Simulation summary

formula  space group  method  remark  density of states within about 0.4 eV of the Fermi level [states/eV per atom]
AgSeTe2  I4/mmm  DFT-LDA  doubtful  0.495